Simulation summary

Ti3SnC in C2/m, W substituting for Ti (site 2 of 2), 1 in 18; DFT-r2SCAN; DOS near EF (about ±0.4 eV) 0.858 states/eV per atom
In4GeS3 in I4/mmm, neutral In vacancy (next to 1 Ge and 5 S), 32-atom cell; r2SCAN+SOC; DOS near EF (about ±0.4 eV) 0.201 states/eV per atom